DFT results

orthorhombic InGa2Zn (Pmmm, no. 47)
functional: SevenNet-l3i5 (machine-learned potential)
remark: doubtful: it relaxed to a cell whose proportions differ from the given one's by over 8%; without LO-TO splitting
maximum zone-center phonon frequency (no LO-TO splitting): 116 cm^-1

TaTiMoRh (P4mm)
functional: hybrid DFT (HSE06)
remark: without LO-TO splitting
maximum zone-center phonon frequency (no LO-TO splitting): 304 cm^-1

Mg6Au2Pd (P-3m1)
functional: hybrid DFT (HSE06)
remark: doubtful: it includes the strain energy of another functional's geometry
formation energy: -0.5 eV/atom

NaLiZnGeSe4 (Pc)
functional: DD-r²SCANH
theoretical E_g: 3.4 eV

cubic Ca4H5F3 (P-43m, no. 215)
functional: MS2
remark: doubtful
hole effective mass m_h* harmonically averaged over directions: 1.641 m0

trigonal MgTlO6Cl (P312, no. 149)
functional: hybrid DFT (HSE06)
remark: doubtful
theoretical E_g: 1.0 eV

trigonal Ru3Rh2Ag (P3m1, no. 156)
functional: MACE-MPA-0 (machine-learned potential)
incompressibility: 234 GPa

rhombohedral Hf2TiN2 (R-3m, no. 166), cell parameters taken from Hf2ZrN2
functional: DFT (PBEsol)
density of states within about 0.2 eV of the Fermi energy: 0.538 states/eV per atom
direction-averaged ω_p: 2.274 eV
in-plane Drude plasma frequency: 2.063 eV
intraband plasma frequency ω_p (E ∥ c): 2.647 eV
orientation-averaged ρλ product: 25.71 10⁻¹⁶ Ω m²
resistivity–mean free path product in the basal plane: 29.49 10⁻¹⁶ Ω m²